1. CuMn3(PO4)4 in Pm, #6: r2SCAN V/N 11 A^3/atom
2. Ga3AlO6 in P-1, #2, neutral O vacancy (V_{O}), Wyckoff position 2i (0.13, 0.99, 0.25), O-rich limit: r2SCAN E_f 4.3 eV
3. InZr3N2 in P63/mmc, (0001) surface, ending in Zr over N, Zr and N and, on the other side, ending in In over Zr: r2SCAN surface energy averaged over both terminations 1.84 J m-2, tensile surface stress averaged over both faces and all in-plane directions 2.8 N/m
4. Ca2CuZn2P3 in P63/mmc, (10-12) surface, ending in half a plane of Ca over Cu (out of CuP2), 2 P (out of CuP2), Zn, half a plane of Ca and Zn: r2SCAN surface formation energy 1.0 J m-2